Computed values

compound, case, method, remark, "log10 of the surface mass-transport diffusivity δD (cm³/s) at 100 °C across [11-1], stoichiometric crystal", "log10 of the surface mass-transport diffusivity δD (cm³/s) at 300 °C across [11-1], stoichiometric crystal", "log10 of the surface mass-transport diffusivity δD (cm³/s) at 400 °C across [11-1], stoichiometric crystal"
adatom of tungsten on the C11b WSi2(112) surface with silicon as the topmost layer, top atoms shifted to the lowest form found in the cut's own cell, PBEsol + transition-state theory with r2SCAN vibrations, the same calculation in r2SCAN missed its lab check on pure metals' adatoms; its lowest form is W on Si's site plus Si adatom; a lower path may exist; may depend on the cell's size; this form of the face wouldn't be stable in equilibrium; may not be converged with the cell's size, -58.3, -40.6, -35.7